SrLaMgIn in P4mm by DFT-r2SCAN => n(La 5d) per atom summed over filled states 2.5, E_F-referenced center of mass of the occupied La 5d partial DOS -1.33 eV, n(La 4f) per atom summed over filled states 0.1, E_F-referenced center of mass of the occupied La 4f partial DOS -0.73 eV, n(In 5s) per atom summed over filled states 1.4, E_F-referenced center of mass of the occupied In 5s partial DOS -5.22 eV
Al2Ni4ScTa in P4/mmm, no. 123 by DFT-r2SCAN => n(Al 3p) per atom summed over filled states 2.7, E_F-referenced center of mass of the occupied Al 3p partial DOS -3.47 eV
YAg2Zn in Cmcm by DFT-r2SCAN => n(Y 4d) per atom summed over filled states 2.3, E_F-referenced center of mass of the occupied Y 4d partial DOS -2.02 eV, n(Ag 4d) per atom summed over filled states 9.8, E_F-referenced center of mass of the occupied Ag 4d partial DOS -5.12 eV, n(Zn 3d) per atom summed over filled states 10, E_F-referenced center of mass of the occupied Zn 3d partial DOS -7.45 eV
CLa2Sc2Si2 in I4/mmm, no. 139 by DFT-r2SCAN => n(C 2p) per atom summed over filled states 3.3, E_F-referenced center of mass of the occupied C 2p partial DOS -2.23 eV
Ba2Ga3Mg4Zn in P-4m2, no. 115 by DFT-r2SCAN => n(Ga 4p) per atom summed over filled states 3.5, E_F-referenced center of mass of the occupied Ga 4p partial DOS -1.40 eV
Co2SiY2 in C2/c, no. 15 by DFT-r2SCAN => n(Y 4d) per atom summed over filled states 2.2, E_F-referenced center of mass of the occupied Y 4d partial DOS -2.23 eV, n(Co 3d) per atom summed over filled states 7.9, E_F-referenced center of mass of the occupied Co 3d partial DOS -1.83 eV, n(Si 3p) per atom summed over filled states 3.1, E_F-referenced center of mass of the occupied Si 3p partial DOS -3.13 eV
Ge3La4S12 in R3c, no. 161 by DFT-r2SCAN => n(S 3p) per atom summed over filled states 4.6, occupied S 3p band centre relative to the VBM -2.06 eV
SbSnTa in Fddd, no. 70 by DFT-r2SCAN => n(Ta 5d) per atom summed over filled states 4.2, E_F-referenced center of mass of the occupied Ta 5d partial DOS -2.76 eV, n(Sn 5s) per atom summed over filled states 1.4, E_F-referenced center of mass of the occupied Sn 5s partial DOS -7.75 eV, n(Sn 5p) per atom summed over filled states 2.6, E_F-referenced center of mass of the occupied Sn 5p partial DOS -3.52 eV